First-principles data

| Compound | Space group | Theory | Calculated minimum direct band gap [eV] |
|---|---|---|---|
| CaScBiTe2Se2 | P2/m | HSE06 | 1.584 |